DFT results

We ran DFT (PBEsol) on monoclinic LaYTl2Te4 (No. 10) and found that its V/N is 34.5 Å^3/atom.